[r2SCAN+rVV10] TiSi2(001) (Strukturbericht C54, clean surface), Si atom (bonded to 3 C and Cl) of intact adsorbed SiMe3Cl, at a coverage of 0.64/nm² (remark: the thin slab distorts; the surface is metastable, as it has a lower form; at best metastable, as a reacted form is lower): shortest Si-C bond distance = 1.85 Å, max. Si-C bond distance = 1.87 Å, r(Si-Cl) = 2.14 Å, vertical position with respect to the top non-H surface atom prior to adsorption = 3.7 Å